formula, symmetry, method, result
V₄InC₃, "P6₃/mmc, No. 194", r2SCAN meta-GGA, "electrons per atom (filled shells, V 3d) 3.8; band centre from the Fermi level (filled shells, V 3d) -3.08 eV; electrons per atom (filled shells, In 5s) 1.1; band centre from the Fermi level (filled shells, In 5s) -6.36 eV; electrons per atom (filled shells, In 5p) 2.3; band centre from the Fermi level (filled shells, In 5p) -3.96 eV"
Na₂NpSnS₄, "P2/m, No. 10", r2SCAN meta-GGA, "electrons per atom (filled shells, S 3p) 4.7; band centre from the valence band top (filled shells, S 3p) -2.91 eV"
MgPd₂Cu, "I4/mmm, No. 139", r2SCAN meta-GGA, "electrons per atom (filled shells, Pd 4d) 9.6; band centre from the Fermi level (filled shells, Pd 4d) -3.12 eV; electrons per atom (filled shells, Cu 3d) 9.8; band centre from the Fermi level (filled shells, Cu 3d) -2.34 eV"
C₁₆H₁₉BrO₃S, "P-1, No. 2", r2SCAN+rVV10, "electrons per atom (filled shells, S 3p) 1.6; band centre from the valence band top (filled shells, S 3p) -7.15 eV; electrons per atom (filled shells, Br 4p) 5.0; band centre from the valence band top (filled shells, Br 4p) -2.50 eV"
C4H8I2N4Zn, P21/c, r2SCAN+rVV10, "electrons per atom (filled shells, Zn 3d) 10; band centre from the valence band top (filled shells, Zn 3d) -5.60 eV; electrons per atom (filled shells, C 2p) 2.7; band centre from the valence band top (filled shells, C 2p) -5.33 eV; electrons per atom (filled shells, N 2p) 3.5; band centre from the valence band top (filled shells, N 2p) -5.55 eV"
NpSbTe, "P4/nmm, No. 129", r2SCAN+rVV10, "electrons per atom (filled shells, Np 6d) 2.3; electrons per atom (filled shells, Np 5f) 4.2; band centre from the Fermi level (filled shells, Np 5f) -0.72 eV; electrons per atom (filled shells, Sb 5s) 1.6; band centre from the Fermi level (filled shells, Sb 5s) -9.16 eV; electrons per atom (filled shells, Sb 5p) 3.3"
YMgSe₂, "R3m, No. 160", r2SCAN meta-GGA, "electrons per atom (filled shells, Y 4d) 2.1; electrons per atom (filled shells, Se 4p) 5.0; band centre from the Fermi level (filled shells, Se 4p) -4.60 eV"
BaV₂As₂, "I4/mmm, No. 139", r2SCAN meta-GGA, "electrons per atom (filled shells, As 4p) 4.2; band centre from the Fermi level (filled shells, As 4p) -3.12 eV"
CoSb₃(PO₄)₆, "P1, No. 1", r2SCAN+U, "electrons per atom (filled shells, Co 3d) 6.7; band centre from the valence band top (filled shells, Co 3d) -4.57 eV; electrons per atom (filled shells, Sb 5s) 0.7; band centre from the valence band top (filled shells, Sb 5s) -10.41 eV; electrons per atom (filled shells, Sb 5p) 1.1; band centre from the valence band top (filled shells, Sb 5p) -7.05 eV"
AgRu(SO4)2, C2/m, r2SCAN meta-GGA, "electrons per atom (filled shells, O 2p) 4.8; band centre from the valence band top (filled shells, O 2p) -5.16 eV"
KZnSb, "P6₃/mmc, No. 194", r2SCAN+rVV10, "electrons per atom (filled shells, K 3p) 6.0; band centre from the valence band top (filled shells, K 3p) -14.56 eV; electrons per atom (filled shells, Zn 3d) 10; band centre from the valence band top (filled shells, Zn 3d) -7.32 eV; electrons per atom (filled shells, Sb 5s) 1.8; band centre from the valence band top (filled shells, Sb 5s) -9.08 eV"
C₄H₁₀Cl₂NOP, "P2₁/c, No. 14", r2SCAN+rVV10, "electrons per atom (filled shells, C 2p) 3.2; band centre from the valence band top (filled shells, C 2p) -3.70 eV; electrons per atom (filled shells, H 1s) 0.7; band centre from the valence band top (filled shells, H 1s) -4.90 eV; electrons per atom (filled shells, P 3p) 1.4; band centre from the valence band top (filled shells, P 3p) -5.56 eV"
Tl(NH₃)₂Br, "C2/c, No. 15", r2SCAN+rVV10, "electrons per atom (filled shells, H 1s) 0.5; band centre from the valence band top (filled shells, H 1s) -6.64 eV; electrons per atom (filled shells, Br 4p) 5.6; band centre from the valence band top (filled shells, Br 4p) -0.98 eV"
K₂LiPaTe₄, "P2/m, No. 10", r2SCAN+rVV10, "electrons per atom (filled shells, K 3p) 6.0; band centre from the valence band top (filled shells, K 3p) -13.68 eV; electrons per atom (filled shells, Pa 6d) 2.8; electrons per atom (filled shells, Pa 5f) 1.7; band centre from the valence band top (filled shells, Pa 5f) -0.85 eV; electrons per atom (filled shells, Te 5s) 1.7"
Ca2Ag3InGe4, P-4m2, r2SCAN meta-GGA, "electrons per atom (filled shells, Ag 4d) 9.8; band centre from the Fermi level (filled shells, Ag 4d) -5.44 eV; electrons per atom (filled shells, In 5s) 1.1; band centre from the Fermi level (filled shells, In 5s) -6.61 eV; electrons per atom (filled shells, In 5p) 2.2; band centre from the Fermi level (filled shells, In 5p) -4.41 eV"
Y₄MgRh₂Cu, "P4/mmm, No. 123", r2SCAN meta-GGA, "electrons per atom (filled shells, Y 4d) 2.2; band centre from the Fermi level (filled shells, Y 4d) -2.00 eV; electrons per atom (filled shells, Rh 4d) 8.4; band centre from the Fermi level (filled shells, Rh 4d) -2.32 eV; electrons per atom (filled shells, Cu 3d) 9.7; band centre from the Fermi level (filled shells, Cu 3d) -3.20 eV"